Formula, Space group, Case, Theory, Remark, Result, experiment
Cu4Al3, R3, -, HSE06, -, calculated band gap 0.00 eV, "Cu4Al3 (monoclinic): band gap = 0 eV (metallic, no gap)"
SrMgZn2Ge2, -, "(11-20) thin film, ~9 Å thick, indexed on the ordered crystal's axes, outermost Zn replaced by Cd", LDA, doubtful, work function 3.45 eV, -